At the r2SCAN+rVV10 level, a Hf atom (in C4H13HfN2O; bonded to O and 2 N, and to 2 O of the surface) of the adsorbed product of the step O-Hf(NMe2)3* + H2O → O-Hf(NMe2)2(OH)* + HNMe2 (earlier: Hf(NMe2)4 binds at O-H and loses NMe2 as HNMe2) on hydroxylated monoclinic HfO2(-111), with 2.3 terminal OH and 2.3 bridging OH per nm² (coverage 0.76 per nm²) (remark: the product may have lower forms) shows a r(Hf-O) of 1.94 angstrom, a length of the shortest hafnium–nitrogen bond of 2.16 angstrom, a length of the longest hafnium–nitrogen bond of 2.18 angstrom, a shortest Hf(adsorbate)–O(surface) bond length of 1.93 angstrom, a distance from Hf to the farthest surface O atom bonded to it of 2.15 angstrom and a vertical position with respect to the top non-H surface atom prior to adsorption of 0.8 angstrom.
At the r2SCAN+rVV10 level, a Hf atom (in C10H25HfN2O; bonded to O and 2 N, and to 2 O of the surface) of the adsorbed product of the step O-Hf(NEtMe)3* + tBuOH → O-Hf(NEtMe)2(OtBu)* + HNEtMe (earlier: Hf(NEtMe)4 binds at O-H and loses NEtMe as HNEtMe) on α-cristobalite SiO2(101) with 4.9 single silanols per nm² (coverage 0.61 per nm²) (remark: the product may have lower forms) shows a r(Hf-O) of 2.00 angstrom, a length of the shortest hafnium–nitrogen bond of 2.02 angstrom, a length of the longest hafnium–nitrogen bond of 2.05 angstrom, a shortest Hf(adsorbate)–O(surface) bond length of 1.98 angstrom, a distance from Hf to the farthest surface O atom bonded to it of 2.53 angstrom and a vertical position with respect to the top non-H surface atom prior to adsorption of 1.4 angstrom.